We ran r2SCAN+rVV10 on the reaction O-HfCl3* + H2O → O-HfCl2(OH)* + HCl (co-reactant's ligand exchange; following O-H* + HfCl4 → O-HfCl3* + HCl; the grafted Hf is bonded to one O and one OH of the surface) on hydroxylated (101) surface of α-cristobalite SiO$_{2}$, 4.9 OH nm⁻², all single silanols (1.63 nm² cell) and found that its Bader charge on the reacting Hf atom in the transition state is 2.61 e, its Bader charge on the reacting Cl atom in the transition state is -0.34 e, its Bader charge on the reacting O atom in the transition state is -1.28 e and its Bader charge on the reacting H atom in the transition state is 0.36 e.